First-principles data

At the DFT (r2SCAN) level, a (101)-oriented film of MoSi2 (approximately 12 Å thick, with As on the outermost Si sites) shows a density of states within about 0.2 eV of the Fermi level of 0.186 states/eV per atom.

At the PET-OMat-S (machine-learned potential) level, Nd_Ce (21-fold site) in CeNiB4 (I4/mmm) (substitution level 1/4) shows a substitution energy of 0.33 eV.

According to DFT (PBEsol), Cr8Co (I4/mmm) has a lowest optical phonon at the zone centre (negative if imaginary) of 158.6 cm⁻¹.

At the DFT (PBEsol) level, a (110)-oriented film of Fe2PtAu (approximately 8 Å thick, with Cu on the outermost Au sites) shows a net magnetic moment of 1.59 μB per atom.

According to r2SCAN+rVV10, SrCa3Mg (Pm-3m) has a density of states within about 0.4 eV of the Fermi level of 0.997 states/eV per atom.

At the hybrid DFT (HSE06) level, neutral H_i in La2Pd4InSi3 (P-4m2) (30-atom cell, μi = μi(pure element)) (remark: doubtful: it includes the strain energy of another functional's geometry) shows a formation energy of 0.20 eV.

At the DFT (PBEsol) level, Fe2Rh3Cu(10-10) (P-3m1) (7.2 Å thick) (remark: doubtful: the cells may differ in a second way, such as a distortion that only some of them made, so their differences needn't come from the stated change) shows a density of states within about 0.2 eV of the Fermi level of 1.226 states/eV per atom, a spin polarisation near the Fermi level of -4.18 % and a largest spin moment on one atom of 2.927 μB.

According to hybrid DFT (HSE06), BaAgSi(11-20) (P6_3/mmc) (6.6 Å thick) has a work function of 2.93 eV.

According to DFT (r2SCAN), In4B4P2SbAs5 (I-42m) has an energy of mixing from In2B2PSb3 and In2B2PAs3 in the P-4m2 structure of -6.709 meV/atom.

According to r2SCAN+D3(BJ), In6P2As3Sb (P1) has a calculated gap between filled and empty levels of 0.000 eV.

According to DFT (r2SCAN), neutral v_Cl in VCl3 (P-31m) (24-atom supercell, V-rich conditions) (remark: doubtful: it includes the strain energy of another functional's geometry) has a formation energy of 0.22 eV.

At the DFT-LDA level, Na substituting for Si (site 2 of 3) in orthorhombic BaSi2 (Pnma) (1 in 16) (remark: doubtful: the moment doesn't fit the electron count, so bands are partly filled on this k-mesh) shows a calculated widest gap near the Fermi level of 0.258 eV and a calculated gap between filled and empty levels of 0.000 eV. In experiments on undoped BaSi2 (orthorhombic, BaSi2 type, Pnma), the band gap is 1.3 eV (300 K, indirect; one of two listed values).

According to PBEsol+SOC, PuSi (Pnma) has a density of states within about 0.2 eV of the Fermi level of 3.024 states/eV per atom, a largest spin moment on one atom of 4.768 μB and a largest orbital moment on one atom, in size of 2.443 μB.

At the hybrid DFT (HSE06) level, a neutral Sb-on-In antisite in InGa2P2Sb (Cm) (36-atom cell, from the pure elements) (remark: doubtful: it includes the strain energy of another functional's geometry) shows a formation energy of 2.27 eV.

At the HISS level, TiVN (P3m1) shows a density of states within about 0.4 eV of the Fermi level of 0.274 states/eV per atom.

At the DFT-LDA level, neutral V_Mg (site 2 of 3) in Mg3Cd3S2Se4 (Cm) (36-atom cell, μi = μi(pure element)) (remark: doubtful: it includes the strain energy of another functional's geometry) shows a formation energy of 5.54 eV.

At the DFT-LDA level, Ti2Al(001) (Pnma) (12.6 Å thick) shows a density of states within about 0.2 eV of the Fermi level of 0.957 states/eV per atom.

According to DFT (r2SCAN), In substituting for Ag (site 2 of 3) in Pd3Ag5 (Cmmm) (1 in 20) has a lattice constant a of 7.809 Å, a lattice constant b of 8.210 Å, a lattice constant c of 4.089 Å, a mean distance from the doped site to its 12 nearest neighbours of 2.854 Å and a change in volume per atom of 0.526 %.

At the DFT (r2SCAN) level, Sc6GeSe2S3(010) (C2/m) (11.2 Å thick) shows a mean distance to the nearest neighbour of 2.582 Å, a distance between the film's outermost nuclei of 9.771 Å and a shortest distance between two atoms of 2.483 Å.

According to DFT (PBEsol), LaNi4Si2 (I4/mcm) has a density of states within about 0.4 eV of the Fermi level of 0.638 states/eV per atom, a shear modulus (Hill average) of 41.97 GPa, a Young's modulus (Hill average) of 116.0 GPa, an elastic constant C11 of 251.8 GPa, an elastic constant C12 of 96.54 GPa and an elastic constant C13 of 133.2 GPa.

According to DFT (r2SCAN), SrTeO4(001) (Pbcn) (7.6 Å thick) has an ionization potential of 6.83 eV.

At the DFT (r2SCAN) level, ScCo4Al8 (Immm) shows a density of states within about 0.4 eV of the Fermi level of 0.647 states/eV per atom.

At the r2SCAN+rVV10 level, Nb_Al in gamma′-Ni3Al (substitution level 1/8) shows a density of states within about 0.4 eV of the Fermi level of 0.587 states/eV per atom, a spin polarisation near the Fermi level of -44.74 % and a largest spin moment on one atom of 0.308 μB.

According to SOGGA, the (110) surface of Y3RuNi2 (P4/mmm) (9.4 Å film) (remark: doubtful: it includes the strain energy of another functional's geometry) has a surface energy of 1.48 J/m².

At the OFR2 level, L12 NbIr3 shows a density of states within about 0.4 eV of the Fermi level of 0.432 states/eV per atom.

At the DFT (PBEsol) level, Ru_Ir in RbIrTe2 (R-3m) (substitution level 1/7) (remark: doubtful) shows a net spin moment of the cell of 0.205 μB and a largest spin moment on one atom of 0.067 μB.

At the HSE06+D3(BJ) level, a two-dimensional crystal of Ni5AlSe2 (I4/mmm) (2-layer) shows a calculated band gap of 0.00 eV.

At the hybrid DFT (HSE06) level, Pt substituting for Si in fluorite-type CoSi2 (Fm-3m) (1 in 16) shows a substitution energy of 1.05 eV.

According to DFT (PBEsol), neutral V_P in PdSi3P4 (I-42m) (32-atom cell, μi = μi(pure element)) has a formation energy of 1.25 eV.

At the DFT (r2SCAN) level, Li2CdGe (Fm-3m) shows a density of states within about 0.4 eV of the Fermi level of 0.258 states/eV per atom.

At the SOGGA11 level, In_Sn in NbNiSn (P6_3/mmc) (substitution level 1/12) shows a density of states within about 0.4 eV of the Fermi level of 0.986 states/eV per atom.

According to r2SCAN-L, a neutral Se interstitial in NiAs-type MgSe (P63/mmc) (36-atom cell) has a calculated widest gap near the Fermi level of 2.746 eV and a calculated gap between filled and empty levels of 2.746 eV. In the lab, undoped MgSe (zinc blende, F-43m) shows a band gap of 4.05 eV (300 K).